Simulation summary

## SnC (P6_3mc), +0.8% [11-20] uniaxial strain
DFT-LDA results
mean electron effective mass: 0.10 m_e

## AgH4WNO4 (I-4)
r2SCAN+D3(BJ) results
mean electron effective mass: 0.71 m_e

## Cd2Pb3SnS6 (P3m1)
GGA-PBEsol results
remark: doubtful
mean electron effective mass: 0.25 m_e

## MgB4 (Pnma), +1.2% isotropic strain within the (001) plane
mBJ results
mean electron effective mass: 0.47 m_e

## C4H9N (P2_1/c), [100]–[010] shear strain: +4.5%
rev-vdW-DF2 results
remark: doubtful: the cell may not be fully relaxed
mean electron effective mass: 2.21 m_e

## K3SbO4 (P-43n), -1.5% isotropic strain within the (001) plane
GGA-PBEsol results
mean electron effective mass: 0.49 m_e

## orthorhombic MgSiN2 (Pna2_1), +0.8% [001] uniaxial strain
GGA-PBEsol results
mean electron effective mass: 0.35 m_e

## Cs2RbTl3I6 (C2/m)
MS2 results
mean electron effective mass: 0.49 m_e

## PbSnMg2Se4 (R3m)
SG4 results
remark: doubtful: the gap is so narrow that the bands may be inverted
mean electron effective mass: 0.26 m_e

## Ga3Al3P4N2 (P3m1)
r2SCAN meta-GGA results
mean electron effective mass: 0.19 m_e

## In3NbO7 (C222_1)
GGA-PBEsol results
mean electron effective mass: 0.25 m_e

## Li2TaO3 (C2/m), C2/m ordered phase
GGA-PBEsol results
remark: doubtful: the gap is so narrow that the bands may be inverted
mean electron effective mass: 1.42 m_e